Calculated properties

MnAu4Se4 (I-42m), on the lattice of Au4MnTe4 by r2SCAN -> net magnetization 0.41 μ_B/atom
Fe2Pd3Ni3 (Pm), +1.5% biaxial strain in the (001) plane, other dimensions held by AM05 -> net magnetization 1.06 μ_B/atom
Cu3Pt2Co2 (C2/m), +0.75% biaxial strain in the (001) plane by HSE03 -> net magnetization 0.69 μ_B/atom
Mg6MnAs2 (P-62m), -1.5% uniaxial strain along [0001] by TPSS -> net magnetization 0.42 μ_B/atom
Ti3Te4 (R-3m) by rev-vdW-DF2 -> net magnetization 0.38 μ_B/atom
MnRhSe4 (C2/m) by r²SCAN+rVV10 -> net magnetization 0.46 μ_B/atom
PdCo3 (Pmmn) by PBEsol -> net magnetization 1.38 μ_B/atom
Mn2SiSe4 (I-42m) by MVS -> net magnetization 0.00 μ_B/atom
Mn3Ga (P63/mmc), at 6 GPa by PBEsol (remark: not the ground state) -> net magnetization 0.73 μ_B/atom [observed: Mn3Ga (tetragonal D0_22, I4/mmm) at ambient pressure: saturation moment per atom = 0.25 μB (approximate value)]
Ni2Pt2Co3Mo (P-4m2), at 4 GPa by HISS -> net magnetization 0.76 μ_B/atom
Pd2MnSb (Fm-3m), on the lattice of MnNi2Sb by WC -> net magnetization 0.97 μ_B/atom [observed: unstrained Pd2MnSb (phase not stated): saturation moment per atom = 1.1 μB]
H4FeO2Br2 (C2/m), spins parallel by WC -> net magnetization 0.44 μ_B/atom
CrCuRb2I6 (P-3m1) by r2SCAN -> net magnetization 0.30 μ_B/atom
Mn5Au (P-62m) by OFR2 -> net magnetization 3.09 μ_B/atom
YMnSb2 (P4/nmm) by PBEsol -> net magnetization 0.00 μ_B/atom
Au2Pt9Cr (P4/mmm), on the lattice of CrPt9Cu2 by HSE06 -> net magnetization 0.42 μ_B/atom
rhombohedral FeBiO3 (R3c) by LC-ωPBE -> net magnetization 0.00 μ_B/atom [observed: FeBiO3 (perovskite): saturation moment per atom = 0.01 μB (in a saturating field, 5 K, weak ferromagnetism of canted antiferromagnet, epitaxial film, SQUID magnetometry)]
Co2Fe2Mn3 (Fmmm), +2.4% uniaxial strain along [001], other dimensions held by PBEsol -> net magnetization 1.55 μ_B/atom
GaCrZrC (P3m1) by PBEsol -> net magnetization 0.29 μ_B/atom
In2CuMnS4 (Pmm2) by OFR2 -> net magnetization 0.54 μ_B/atom
Ce2SnO (P4/nmm) by PBEsol -> net magnetization 0.41 μ_B/atom
Pd6Fe2V (Fmmm), -1% uniaxial strain along [001] by r2SCAN (remark: doubtful) -> net magnetization 0.62 μ_B/atom
Pt3Co2IrMo2 (Pmm2) by vdW-DF-C09 -> net magnetization 0.44 μ_B/atom
SnPt2U2 (P4/mbm) by r2SCAN -> net magnetization 0.97 μ_B/atom